DFT results

h-BN in P6₃/mmc, V_B-Hᵢ, at the measured lattice, charge -2, C1 symmetry, atom: the defect's H, with 1 N as neighbours / r2SCAN (remark: the structure may be metastable in r2SCAN) / d(H···N) to the closest acceptor that N–H points towards: 1.66 Å / donor–acceptor distance d(N···N) for the closest acceptor faced by N–H: 2.6 Å / N-H···N angle to the nearest acceptor that the N-H bond points toward: 144 deg